Calculated properties

## the gas-phase ion-pair formation e⁻ + MoH2Cl → MoH2⁺ (rearranged) + Cl⁻ + e⁻
B2GP-PLYP-D3(BJ)//ωB97X-D3(BJ) results
remark: not checked against measurements
minimum energy thermochemically required for the reaction at 0 K: 7.43 eV

## the gas-phase dissociative ionization e⁻ + ZrCp(OH)3 → Zr(OH)3 + Cp⁺ + 2 e⁻
PBE0-D3(BJ)//ωB97X-D3(BJ) results
remark: not checked against measurements
minimum energy thermochemically required for the reaction at 0 K: 12.10 eV

## gas-phase dissociative ionization e⁻ + GaH(OtBu) → Ga(OtBu)⁺ + H + 2 e⁻
ωB97M-V//ωB97X-D3(BJ) results
remark: not checked against measurements
minimum energy thermochemically required for the reaction at 0 K: 9.78 eV

## gas-phase dissociative attachment (e + Hf(GeH3)Cl3 → GeH3 + HfCl3⁻)
r2SCAN-D4//ωB97X-D3(BJ) results
remark: not checked against measurements
minimum energy thermochemically required for the reaction at 0 K: 1.45 eV